Simulation summary

| compound | system | theory | remark | result |
|---|---|---|---|---|
| P42/mnm GeO2(110) on F-43m CdSe(110) | - | r2SCAN+rVV10 | - | work of separation 0.93 J/m²; shortest distance across 2.24 Å; interface dipole 1.13 eV |
| C2/m Sb2AsS2(20-1) on F-43m ZnSe(110) | - | r2SCAN+rVV10 with HSE06 band edges | - | valence offset (film less substrate) 1.82 eV; conduction offset (film less substrate) 0.08 eV |
| lanthanum disilicate (100) on Ag2BaSnSe4(010) | - | r2SCAN+rVV10 with HSE06 band edges | - | valence offset (film less substrate) -2.38 eV; conduction offset (film less substrate) 3.69 eV |
| Nb$_3$Os in contact with Si(110) | - | DFT-r2SCAN | - | interface energy 0.25 J/m² |
| P6$_3$/mmc Hf$_2$S(0001) on a P$\bar{6}$m2 WN(10$\bar{1}$0) substrate | - | r2SCAN+rVV10 | - | work of separation 4.73 J/m²; shortest distance across 2.06 Å; contact potential -0.60 eV |
| C substituting for Si at the Si(111)/SiO$_2$ interface (abrupt model) | sheet concentration of 1.95×10¹⁴ atoms/cm² | DFT-HSE06 | an idealized interface; this method failed its lab check | segregation energy (from the interior of Si) -0.88 eV; potential step from the dopant (rise of SiO2's bands against Si's) -0.20 eV |
| crystalline Ag$_3$Pt–a-HfSiO$_4$ interface, with 2 O/nm² at the interface | - | DFT-r2SCAN | a learned potential made the glass | work function of the parted electrode 5.474 eV; unrelaxed work of separation 1.027 J/m² |
| C2/m As$_2$Te$_3$(001) on an I$\bar{4}$2d AgInTe$_2$(110) substrate | - | r2SCAN+rVV10 | - | work of separation 0.30 J/m²; shortest distance across 2.87 Å; interface dipole -0.19 eV |
| Mg$_2$Y in contact with AlGaN$_2$(000$\bar{1}$) | - | r2SCAN with HSE06 band edges | this method failed its lab check | electron barrier 1.46 eV; hole barrier 2.73 eV |
| R$\bar{3}$m GeSb$_2$Te$_4$(0001)/P6$_3$/mmc MoTe$_2$(0001) interface | - | r2SCAN+rVV10 with HSE06 band edges | - | valence offset (film less substrate) 0.70 eV |
| Au(111) coating on NbO(110) | - | r2SCAN+rVV10 | - | work of separation 2.51 J/m²; contact angle 0 degrees; spacing 2.21 Å |
| Hf2Si on Si(111), with segregated Au | - | r2SCAN with HSE06 band edges | this method failed its lab check | electron barrier 0.58 eV; hole barrier 0.54 eV |
| Re(0001) on LaInO3(100) (orthorhombic perovskite structure) | - | r2SCAN+rVV10 | this method failed a lab check: a work of adhesion's change between two substrates | work of separation 2.18 J/m²; work of adhesion (at most twice the metal's surface energy) 2.18 J/m²; contact angle 109 degrees |
| Pb in place of Ge at the interface of GaAs on Ge(110) | 1.46×10¹⁴ per cm² | DFT-r2SCAN | - | energy relative to the main interface site (in place of Ge, in the interior of Ge) 0.11 eV; energy relative to the main interface site (in place of Ge, in the fourth atomic layer of Ge) 0.10 eV; energy relative to the main interface site (in place of Ge, in the second atomic layer of Ge) 0.09 eV; energy relative to the main interface site (in place of Ge, in the first atomic layer of Ge) 0.00 eV |
| P42/mnm IrO2(100) on Cmcm La3TaO7(001) | - | r2SCAN+rVV10 with HSE06 band edges | this method failed a lab check: a barrier's change between two metals on one substrate | electron barrier 3.32 eV; hole barrier 1.61 eV |
| Sn(100) coating on LaGaO$_3$(100) | - | r2SCAN+rVV10 with HSE06 band edges | - | electron barrier 1.74 eV |
| Fd$\bar{3}$m C(111) on an Im$\bar{3}$m W(111) substrate | - | r2SCAN+rVV10 | an idealized interface; this method failed its lab check | inverse interface capacitance with relaxed ions -5.3 m²/F; added equivalent oxide thickness with relaxed ions -1.8 Å |
| Ni$_5$Ga$_3$ in contact with F-terminated diamond(110) | - | DFT-r2SCAN | - | interface energy -3.10 J/m² |
| a-B$_2$O$_3$ in contact with Si | - | DFT-r2SCAN | a learned potential made the glass; this method failed its lab check | insulator density 1.553 g/cm³; insulator's optical permittivity 1.930 |
| monolayer MoS2 on Mo(100) | - | r2SCAN+rVV10 | the sheet didn't stay whole | unrelaxed work of separation 2.446 J/m²; spacing 1.958 Å; work function of the contact 3.901 eV; change of vacuum level on adding the sheet 0.921 eV |
| Pna2$_1$ MgSiN$_2$(100)/R$\bar{3}$ Y$_6$WO$_{12}$(01$\bar{1}$2) interface | - | r2SCAN+rVV10 with HSE06 band edges | - | valence offset (film less substrate) 1.69 eV; conduction offset (film less substrate) 2.86 eV |
| P4/mmm MnIr(101) on a Pm$\bar{3}$m TbHg(111) substrate | - | r2SCAN+rVV10 | - | work of separation 3.14 J/m²; shortest distance across 2.72 Å; contact potential 1.24 eV |
| SiGe (62.5% Ge)/Ge heterojunction grown on Si$_{0.25}$Ge$_{0.75}$(001) | - | HSE06 + spin-orbit coupling | - | electron barrier from the first layer into the second 0.172 eV; hole barrier from the first layer into the second -0.337 eV; computed first layer's gap 0.869 eV; computed second layer's gap 0.704 eV |
| amorphous SiO$_2$/largely crystalline HfO$_2$ with a layer of Be-Sr oxide containing 75% Be and 25% Sr | - | r2SCAN with HSE06's opening | a learned potential made the glass | computed slab gap 5.069 eV |
| monolayer MoSe2 on TiSe2 | - | r2SCAN+rVV10 | - | unrelaxed work of separation 0.287 J/m²; spacing 3.434 Å; work function of the contact 5.480 eV; change of vacuum level on adding the sheet -0.129 eV |
| P6$_3$/mmc Tb(10$\bar{1}$0) on a Pm$\bar{3}$m PdCu$_3$(100) substrate | - | r2SCAN+rVV10 | - | work of separation 3.46 J/m²; shortest distance across 2.57 Å; contact potential -1.49 eV |
| Pm$\bar{3}$m BaZrO$_3$(100) on a P6$_3$/mmc MoSe$_2$(0001) substrate | - | r2SCAN+rVV10 | - | work of separation 0.52 J/m²; shortest distance across 3.04 Å; interface dipole 0.03 eV |
| Te_As at the Ag(110)/GaAs(110) interface | sheet concentration of 2.2×10¹⁴ atoms/cm² | DFT-HSE06 | a lone dopant may differ; an idealized interface; the same calculation in r2SCAN failed its lab check on Si and Ge | shift of the electron barrier (doped less clean) 0.00 eV |
| bilayer with MoSe$_2$ on top of SnS$_2$ | - | HSE06 with r2SCAN's spin-orbit shift | - | computed lower sheet's gap 2.457 eV; computed upper sheet's gap 1.795 eV |
| monolayer ZrSe$_2$ in contact with Ti$_2$CCl$_2$ | - | r2SCAN+rVV10 with HSE06 band edges | this method failed a lab check: a barrier's change between two contacts, against spectra | electron barrier 0.23 eV; hole barrier 0.812 eV |
| P6$_3$/mmc PdTe(0001) on a R$\bar{3}$ NiTiO$_3$(0001) substrate | - | r2SCAN+rVV10 | - | shortest distance across 2.22 Å; interface dipole 0.12 eV |
| P63/mmc Ti(0001) on Pnnm CuSe2(010) | - | r2SCAN+rVV10 | - | work of separation 4.17 J/m²; shortest distance across 2.44 Å; contact potential -0.54 eV |